First-principles data

At the hybrid DFT (HSE06) level, CdHg₂S₃ (space group Cmc2₁) shows a computed band gap of 1.05 eV.
According to r2SCAN+D3(BJ), ordered MoSe₀.₅Te₁.₅ (space group Pm) (-1.5% axial strain in the [100] direction) has a longest distance from Se to its first shell of neighbours of 2.521 Å and a mean transverse strain of 0.625 %.
At the r2SCAN+rVV10 level, GeSb2S4 (space group R-3m) (-3% biaxial strain in the (0001) plane, other dimensions held) (remark: without LO-TO splitting) shows a top optical phonon of 317 cm-1.
At the PBEsol+SOC level, Zr2PdCu (space group P4/mmm) shows a density of states within about 0.2 eV of the Fermi level of 1.104 states/eV per atom.